WC predicts that Ti2CaSrO6 (space group I-42m) (remark: doubtful: it includes the strain energy of another functional's geometry) has an enthalpy of mixing ΔH_mix from the I4/mcm end members SrTiO3 and CaTiO3 of 5.992 meV atom⁻¹.